First-principles data

We ran PET-OMat-S (machine-learned potential) on PdFeTe2Se2 (P2/m) (remark: doubtful: it relaxed to a cell whose proportions differ from the given one's by over 8%) and found that its heat of formation is -0.23 eV per atom. When ordered Al₀.₅In₀.₅N (R3̄m) is calculated with DFT (PBEsol), the heat of formation is -0.67 eV per atom.